DFT-r2SCAN run on β-Si3N4(0001) with 6.0 Si-H and 6.0 NH per nm², recoil ejection of H from the surface, kick along the outward normal to the H atom, which has 1 H-N bond to the surface and lies 0.37 Å below the highest atom, 1.50 nm² cell at 0 K (remark: not checked against measurements) finished: frozen-geometry removal energy E_rem of neutral H = 4.82 eV
DFT-r2SCAN run on a Ga dangling bond (backed by three N) with added NH2 near the interface of SiO2 on the polar faces of GaN, 0.7 Å into the GaN from interface 1, the Ga face, (0001), of GaN against SiO2 (remark: one site in one model; shallow levels aren't counted; a lower structure may be missing; the passivant also bonds to other atoms; its depth differs with its charge) finished: equilibrium charge state with EF = E_VBM of GaN = 2 e, q(EF = E_CBM), GaN = 0.00 e
HISS run on fluorite calcium difluoride, fluorine vacancy defect, total magnetization (μB): 0 for q = +1, 1 for q = 0 (remark: such values missed their lab check) finished: free-to-bound emission linewidth at 0 K (hole capture in charge state 0) = 0.65 eV
G0W0@ωB97X-D3(BJ)//ωB97X-D3(BJ) run on gaseous CoMe, name: methylcobalt (remark: not checked against measurements) finished: binding energy of the occupied level numbered 1 from the HOMO, degenerate sets counted once = 7.1 eV, binding energy of the occupied level numbered 2 from the HOMO, degenerate sets counted once = 8.3 eV, binding energy of the occupied level numbered 3 from the HOMO, degenerate sets counted once = 8.3 eV, binding energy of the occupied level numbered 4 from the HOMO, degenerate sets counted once = 9.8 eV, binding energy of the occupied level numbered 5 from the HOMO, degenerate sets counted once = 9.8 eV, binding energy of the occupied level numbered 6 from the HOMO, degenerate sets counted once = 10.7 eV
PBEsol on HSE06 geometries run on ordered Hf0.5Zr0.5O2 in Pc, tungsten dopant on a hafnium site, polar orthorhombic phase, Hf and Zr in alternate (001) planes, charge +1, spin 1/2, about C1 symmetry, nucleus: Zr with 7 O at 2.03 to 2.28 Å, 3.49 Å from the atom with the most spin (remark: hardly checked against measurements for such a metal; the isotropic part is numerically unsure by about 3 MHz; the isotropic part lacks core polarization) finished: isotropic component of the ⁹¹Zr hyperfine tensor = -9.80 MHz
rev-vdW-DF2//r2SCAN+rVV10 run on F-terminated α-Al2O3(0001) (15.3 F/nm²), reaction Al(SCH3)2* + F* + CH3SH(g) → Al(SCH3)3* + HF(g) at a top Al atom (originally bonded to 3 O and 3 F), surface unit cell of 1.37 nm² (remark: not checked against measurements; a state may be metastable) finished: ΔE_rxn for the ligand-uptake step = 1.64 eV
HSE06 + one-dimensional multiphonon theory run on hexagonal lanthanum(III) oxide in P-3m1, nickel dopant on a lanthanum site, total magnetization (μB): 3 for q = 0, 2 for q = -1 (remark: the carrier changes its orbital on the way; the host also self-traps holes; from an extrapolated curve; other routes probably dominate; depends on where the coupling is taken; such values missed their lab check badly, and real capture can be far faster) finished: direct nonradiative multiphonon hole capture cross section at T = 300 K, initial charge state -1 = 1.5e-15 cm², direct nonradiative multiphonon hole capture cross section at T = 150 K, initial charge state -1 = 2.2e-15 cm², direct nonradiative multiphonon hole capture cross section at T = 450 K, initial charge state -1 = 1.2e-15 cm², nonradiative hole capture coefficient at 300 K, direct multiphonon emission, for a centre initially in charge state -1 = 1.1e-08 cm³/s, local Arrhenius activation energy of the cross-section for capturing a hole at charge -1, near 300 K = -0.01 eV
HSE06 on r2SCAN geometries run on amorphous In-Ga-Zn-O (In:Ga:Zn = 3:2:1), Zn atom (bonded to 5 O; 2.28 Å from the defect) at an O vacancy (charge +2; the missing O was bonded to 1 In, 1 Ga and 2 Zn; nearest metals Ga at 2.3 Å, Zn at 2.3 Å, Zn at 2.5 Å, In at 2.6 Å and Zn at 3.1 Å) (remark: such values missed their lab check; a learned potential made the glass) finished: C_Q (e²qQ/h) of ⁶⁷Zn = 21.2 MHz
optB88-vdW on rev-vdW-DF2 geometries run on adsorbate-free Cu(100) surface, ordered monolayer of the sulfonic acid C10H5F17O3S (R-SO3H → RSO3* + ½ H2, R = 1H,1H,2H,2H-perfluorodecyl), 2.63 molecules/nm², 1 per cell (remark: not checked against measurements) finished: grafting energy per molecule from the vapour onto the ungrafted surface (favourable when negative) = -2.62 eV
DD-PBE0 on HSE06 geometries run on 4H-carborundum, pair made of carbon on the silicon site and a magnesium dopant on a silicon site, 4H polytype, charge +1, spin 3/2, on the hexagonal site of Si and the quasi-cubic site of Si, about Cs symmetry, nucleus: C with 3 Si at 1.86 Å and 1 Mg at 2.24 Å, 5.23 Å from the atom with the most spin finished: ¹³C isotropic hyperfine parameter a_iso = 14.7 MHz, ¹³C anisotropic hyperfine parameter b (A∥ = a + 2b) = 11.9 MHz, net unpaired spin inside the atomic Voronoi polyhedron = 0.388 electrons
DFT-PBEsol run on amorphous InGaZnO4 with 6.9 OH/nm², band of the O-H stretch of OH bonded to Ga and In (one mode per cell) at the reacting site before the step O-H* + MoO2Cl2 → O-MoO2Cl* + HCl, 1.2 nm² supercell (remark: not checked against measurements; one small patch, and a learned potential made the glass) finished: out-of-plane IR intensity per cell = 12 km/mol
HSE06 on r2SCAN geometries run on amorphous ternary oxide containing indium and gallium in a mole ratio of 1 to 1, Ga atom (with a share of the trapped electrons; neighbours O at 1.90, 1.90 and 2.00 Å; nearest metal Ga at 2.55 Å; 1.46 Å from the defect) at an O vacancy (charge 0; the missing O was bonded to 1 In and 2 Ga; nearest metals Ga at 1.5 Å, Ga at 1.7 Å, In at 2.3 Å, In at 3.5 Å and In at 3.6 Å) (remark: such values missed their lab check; a learned potential made the glass; the sign means little, as η is near 1) finished: C_Q(⁷¹Ga) = 26.2 MHz, asymmetry ηQ of the quadrupole coupling tensor = 0.95
ωB97M-V/C-PCM//B3LYP-D4 run on hydrolytic cleavage of the tantalum–oxygen bond of the Ta2O5 model compound TaO(OH)2-OTaO(OH)2 by H2O in an aqueous medium, microsolvated with 1 extra H2O, in neat H2O, hydrolysis mechanism (remark: this method missed its lab check; rough, as its top isn't a saddle; the metal has fewer neighbors than in many solids, so may react far more easily than its film; the metal may hold too few waters; ωB97M-V's barriers on metals are below measured ones; forms with a further bridge, which can be much lower, were left out) finished: maximum Gibbs energy rise from the reactants or any minimum to a later transition state at 25 °C = 91.3 kJ mol⁻¹, base-10 logarithm of the per-bond Eyring rate (s⁻¹) in neat water at 25 °C = -3.2
RPBE on r2SCAN geometries run on Ga at an Cu site in a-Cu50Ta50, avg. over sites (remark: the same calculation in r2SCAN missed its lab check; a learned potential made the glass; only 2 sites gave a value; sites were chosen for an easy hop of the host's atom) finished: relative activation energy for vacancy hopping vs Cu (barrier difference less binding) = -0.24 eV
harmonic transition-state theory on rev-vdW-DF2 run on reaction SiCl4* → SiCl3* + Cl* on Si-terminated NbSi2(10-12) precovered with 3.3 N(CH3)2 per nm², 1.53 nm² surface supercell (remark: this method missed its lab check on clean surfaces' barriers; the search may have missed a lower arrangement of the layer; may be too fast, as any rise to the separated fragments isn't counted) finished: log10(kf/s⁻¹) at 200 °C = 2.4, log10(kf/s⁻¹) at 300 °C = 4.1, log10(kf/s⁻¹) at 400 °C = 5.3, base-10 logarithm of the reaction probability per incident gas molecule at 300 °C, if not blocked by the layer = -8.0
LDA on r2SCAN+rVV10 geometries run on shorted FeCAP made of (001)-oriented Pca21 HfO2 and (111)-oriented, titanium-terminated TiN electrodes, 8 cation planes thick, rock-salt TiN strained to fit the film, abrupt single-domain model, polarization counted from cubic fluorite, with 1/2 O added for each outermost cation at its top interface, polarized toward the top interface (remark: not checked against measurements) finished: E⊥ in the film (normal to the film plane, negative if opposing P) = -0.7 MV/cm